Simulation summary

Sc3Se4 [Pm-3m, #221], start: r²SCAN / G0W0 from r2SCAN / G0W0 electron lifetime at 2 eV: 3.1 fs / hot-electron inelastic mean free path at 2 eV calculated with G0W0: 0.7 nm / hot-hole lifetime at 2 eV (G0W0): 8.0 fs / hot-hole inelastic mean free path λh at 2 eV from one-shot GW: 4.1 nm / hot-electron inelastic mean free path at 5 eV calculated with G0W0: 0.8 nm
OF2 [Aea2] / HSE06 / computed minimum direct band gap: 5.64 eV